Computed values

Task: estimate the DFT-HSE06 result for PtAs (P-3m1).
Answer: DOS within ~0.4 eV of EF 0.337 states/eV per atom

Q: What does DFT-HSE06 give for the point defect Mg_Zn in Cu2ZnSnSe3Te (Cm, No. 8) (1 in 4)?
A: The DOS within ~0.4 eV of EF is 0.017 states/eV per atom.

Task: estimate the DFT-r2SCAN result for V6CrMo4In (Imm2).
Answer: DOS within ~0.4 eV of EF 0.776 states/eV per atom and excess enthalpy over a mechanical mixture of Immm V6Cr5In and Immm V6Mo5In 6.146 meV per atom

Q: What does DFT-HSE06 give for the point defect Te_Mn (q = 0) in a sheet of TaMnTe2 (32-atom cell)?
A: The DOS within ~0.4 eV of EF is 0.307 states/eV per atom, the spin polarisation of the electronic states near the Fermi level is -5.03 % and the maximum atom-resolved spin moment is 3.293 Bohr magnetons.

Q: What does DFT-PBEsol give for Pd2NiIn3 (P4/mmm, No. 123)?
A: The DOS within ~0.4 eV of EF is 0.391 states/eV per atom.

Task: estimate the DFT-r2SCAN result for a neutral Ir vacancy in VFeIrRh (I-4m2) (32-atom cell) (remark: doubtful).
Answer: DOS within ~0.4 eV of EF 0.785 states/eV per atom, total spin magnetic moment of the cell 0.000 Bohr magnetons and maximum atom-resolved spin moment 3.204 Bohr magnetons

Task: estimate the BEEF-vdW result for IrZnIn2 (P63/mmc, No. 194).
Answer: DOS within ~0.4 eV of EF 0.238 states/eV per atom

Q: What does DFT-PBEsol give for the point defect Bi_Sb in Fr2RbSb (P63/mmc, No. 194) (1 in 8)?
A: The DOS within ~0.4 eV of EF is 0.690 states/eV per atom.

Task: estimate the DFT-r2SCAN result for the point defect V_Ni (q = 0) (next to 4 In and 8 Ni) in Ni6InSn (P4/mmm, No. 123) (32-atom cell).
Answer: DOS within ~0.4 eV of EF 0.781 states/eV per atom, spin polarisation of the electronic states near the Fermi level -35.83 % and maximum atom-resolved spin moment 0.418 Bohr magnetons

Task: estimate the DFT-HSE06 result for As substituting for Sn in GeSi3C3Sn (Pm) (1 in 4).
Answer: DOS within ~0.4 eV of EF 0.045 states/eV per atom

Q: What does DFT-PBEsol give for MgMoF6 (R-3, No. 148) (remark: doubtful: the average over energy may be far from the value at the Fermi level itself, and can even change the other way)?
A: The DOS within ~0.4 eV of EF is 0.503 states/eV per atom.

Q: What does DFT-PBEsol give for the point defect Ga_Ge in ZrPtGe (P63mc, No. 186) (1 in 12)?
A: The DOS within ~0.4 eV of EF is 0.215 states/eV per atom.

Q: What does DFT-PBEsol give for SrPdRuGe2 (I-4m2, No. 119)?
A: The DOS within ~0.4 eV of EF is 0.413 states/eV per atom.

Q: What does r2SCAN+rVV10 give for Pd substituting for Co in LaCoIn5 (P4/mmm) (1 in 4)?
A: The DOS within ~0.4 eV of EF is 0.440 states/eV per atom.

Task: estimate the BEEF-vdW result for the point defect Mo_Ti (site 2 of 2) in Zr4Ti3N7 (P-1, No. 2) (1 in 6).
Answer: DOS within ~0.4 eV of EF 0.385 states/eV per atom

Task: estimate the DFT (LDA) result for the point defect Co_Al (11-fold site) in IrAl3 (P63/mmc, No. 194) (16.7% Co).
Answer: DOS within ~0.4 eV of EF 0.521 states/eV per atom

Q: What does DFT-PBEsol give for the point defect V_Si (q = 0) (site 2 of 5) in ordered Sn0.25Si1.25Ge0.5C (Pm, No. 6) (24-atom cell) (remark: doubtful)?
A: The DOS within ~0.4 eV of EF is 0.145 states/eV per atom.

Q: What does DFT-PBEsol give for the point defect Li_i (q = 0) in Ag2CuInS4 (I-4, No. 82) (32-atom cell)?
A: The DOS within ~0.4 eV of EF is 0.559 states/eV per atom.

Task: estimate the DFT-r2SCAN result for Ti8CN3 (P-4m2).
Answer: DOS within ~0.4 eV of EF 0.484 states/eV per atom

Task: estimate the vdW-DF result for Ga4AlN2As3 (R3m, No. 160).
Answer: DOS within ~0.4 eV of EF 0.070 states/eV per atom

Q: What does DFT-PBEsol give for Ca4MgGa3 (P4/mmm, No. 123)?
A: The DOS within ~0.4 eV of EF is 0.485 states/eV per atom.

Q: What does DFT-HSE06 give for Sr3Ca2Sb3 (P63/mcm, No. 193)?
A: The DOS within ~0.4 eV of EF is 0.241 states/eV per atom.

Q: What does DFT-PBEsol give for Ni substituting for Mn in CaMn4Al8 (I4/mmm) (25% Ni)?
A: The DOS within ~0.4 eV of EF is 0.712 states/eV per atom, the spin polarisation of the electronic states near the Fermi level is -19.37 %, the total spin magnetic moment of the cell is 6.097 Bohr magnetons and the maximum atom-resolved spin moment is 2.126 Bohr magnetons.

Q: What does DFT-PBEsol give for the point defect Au_Pt in Ca3Pt2Ga4 (C2/m, No. 12) (1 in 6)?
A: The DOS within ~0.4 eV of EF is 0.488 states/eV per atom.

Task: estimate the r2SCAN-L result for the point defect P_Te (site 1 of 2) in Pd13Te3 (Fd-3m, No. 227) (1 in 6).
Answer: DOS within ~0.4 eV of EF 0.609 states/eV per atom

Q: What does r2SCAN+SOC give for PdCu2In (P4/mmm, No. 123)?
A: The DOS within ~0.4 eV of EF is 0.348 states/eV per atom.

Task: estimate the OFR2 result for the point defect V_Au (q = 0) in La2Ni3AuAs4 (P-4m2, No. 115) (40-atom cell).
Answer: DOS within ~0.4 eV of EF 0.465 states/eV per atom

Task: estimate the DFT-PBEsol result for rock-salt LuS.
Answer: DOS within ~0.4 eV of EF 0.378 states/eV per atom

Q: What does DFT-HSE06 give for Ti5V8 (R-3m, No. 166)?
A: The DOS within ~0.4 eV of EF is 1.247 states/eV per atom.

Task: estimate the DFT-r2SCAN result for the point defect Si_C in Sc2C (P-3m1, No. 164) (1 in 9).
Answer: DOS within ~0.4 eV of EF 0.767 states/eV per atom

Q: What does DFT-PBEsol give for the point defect As_Te (site 1 of 2) in ScInTe2 (R3m, No. 160) (1 in 14)?
A: The DOS within ~0.4 eV of EF is 0.163 states/eV per atom.

Q: What does AM05 give for the point defect Pt_Ir in Mo2Ir3Rh3 (P-6m2, No. 187) (1 in 9)?
A: The DOS within ~0.4 eV of EF is 0.776 states/eV per atom.